Computed values

Task: estimate the RPBE at r2SCAN's lattice result for La incorporated on the Hf sublattice neighboring an interstitial H atom (La_Hf–H_i) in HfO2 (space group Pca21) (charge -2, C1 symmetry, local vibrational mode: the 3rd highest of 3).
Answer: harmonic frequency 1199 1/cm

Task: estimate the DD-RSH-CAM result for an interstitial Cr atom (Cr_i) in Al3InAs4 (space group P-43m) (an ordered alloy) (remark: a lower state may be missing; this method missed its lab check).
Answer: minimum stable charge state 0.00 e

Q: What does PBEsol on HSE06 geometries give for Cd incorporated on the Ga sublattice neighboring Mn incorporated on the Ga sublattice (Cd_Ga–Mn_Ga) in hexagonal GaN (charge -1, spin 2, about Cs symmetry)?
A: The net spin magnetization summed over all Cd sites is 0.00 electrons, the net spin magnetization summed over all Ga sites is 0.15 electrons, the net spin magnetization summed over all Mn sites is 3.54 electrons and the net spin magnetization summed over all N sites is 0.30 electrons.

Task: estimate the DLPNO-CCSD(T)/CBS//B3LYP-D4 plus ωB97M-V/SMD solvation result for the cleavage of the In–P bond by HF in water for the In(OH)2(H2O)-PH2 cluster model of InP (1 further explicit water, etchant at 1 mol/L, a path on which the metal first binds the new group) (remark: this method missed its lab check; the metal has fewer neighbors than in many solids, so may react far more easily than its film; the metal may hold too few waters; ωB97M-V's barriers on metals are below measured ones).
Answer: activation free energy at 25 °C (largest rise from the reactants or any earlier minimum, on or off the pathway) 97.4 kJ/mol and log10 of the Eyring rate constant per bond (s⁻¹) at 25 °C and 1 M etchant -4.3

Task: estimate the optB86b-vdW result for a bilayer of WSSe (Se-W-S from the bottom) on WSSe (S-W-Se from the bottom) midway between AbA BcB and AbA CaC stacking (under a vertical pressure of 1 GPa, sites lettered from the bottom, anions in capitals) (remark: not checked against measurements; sensitive to the choice of valence shells).
Answer: enthalpy relative to AbA BcB stacking 19.87 meV per unit cell and distance from the top atomic plane of the lower layer to the bottom atomic plane of the upper layer 3.232 angstrom

Task: estimate the PBEsol on rescaled r2SCAN geometries result for a free-standing (010) slab, 1.17 nm thick, of NiSi (space group Pnma) (7 atomic layers, with 3.5 Cl atoms/nm² adsorbed in an ordered layer on the top face, 300 K, current along [100]) (remark: not checked against measurements).
Answer: width-normalized ballistic conductance at ΔEF = -0.2 eV 7.31 G₀/nm, width-normalized ballistic conductance at ΔEF = -0.1 eV 7.70 G₀/nm, width-normalized ballistic conductance at ΔEF = +0.1 eV 8.90 G₀/nm and width-normalized ballistic conductance at ΔEF = +0.2 eV 8.53 G₀/nm

Task: estimate the PBE0-D3(BJ)/SMD//B3LYP-D4 with 12 explicit outer waters result for the reaction of [MoO3(C3H2O4)(H2O)]²⁻ with C3H4O4 in water to give [MoO2(C3H2O4)(C3H3O4)(OH)]²⁻ and H2O (ligand, in any protonation state: malonate) (remark: not checked against measurements, and ωB97M-V/SMD's mean absolute error on binding constants is 2.5 log units).
Answer: decadic logarithm of Keq at 25 °C -2.2

Q: What does ωB97M-V//ωB97X-D3(BJ) give for the gas-phase dissociation InMe2(iPr-amd)⁻ (rearranged) → InMe(iPr-amd) + CH3⁻ (iPr-amd: N,N'-diisopropylacetamidinato) (remark: not checked against measurements; the ion is at best metastable)?
A: The reaction energy for dissociation at 0 K is 2.63 eV.

Q: What does HSE06 give for an Al atom (bonded to 3 O at 1.70 to 1.78 Å and 1 F at 1.76 Å; bonded to the added F; 2.0 Å into the amorphous Al2O3 from the interface) at an O vacancy with added H and F (charge +2; 0.1 Å into the amorphous Al2O3 from the interface) in a stack of a-Al2O3/a-InGaZnO4 stack (remark: one small model of the interface; includes a wider rearrangement of the stack)?
A: The Al IAO charge (ground state) is 1.39 e.

Task: estimate the r2SCAN result for Mg at the Σ3 (112)[1-10] symmetric tilt grain boundary of bcc W (one solute atom per 0.74 nm²) (remark: not checked against measurements).
Answer: free surface segregation energy E_seg (bulk W substitutional reference, as-cleaved solute site, exothermic negative) -1.82 eV

Q: What does PBEsol give for the polar Pca2₁ phase of Hf0.5Zr0.5O2 with 6.25 cat.% Sr and 12.5 cat.% Nb (stress-free, one quasi-random Hf13Zr13Nb4Sr2O64 cell, uniform polarization reversal through the tetragonal structure) (remark: the same calculation in r2SCAN+rVV10 missed its lab check; probably an upper bound; real films switch at far lower fields)?
A: The intrinsic coercive field from the maximum slope of the switching path, forward is 8.2 MV/cm and the intrinsic coercive field from the maximum slope of the switching path, backward is 12.2 MV/cm.

Task: estimate the r2SCAN+rVV10 result for the reaction O-Cu(dmap)* + H2O → O-Cu(OH)* + Hdmap (co-reactant's ligand exchange; following O-H* + Cu(dmap)2 → O-Cu(dmap)* + Hdmap; the grafted Cu is bonded to one O and one OH of the surface; dmap = 1-dimethylamino-2-propoxo) on α-cristobalite SiO2(101) with 4.9 single silanols per nm² (1.63 nm² cell) (remark: the reference surface relaxed to a lower form).
Answer: r(Cu-O), bond formed, in the product geometry 1.82 angstrom